DFT results

[LDA] (001) VNi3 surface (Pmmn, #59), thickness t = 8.7 Å: calculated band gap = 0.00 eV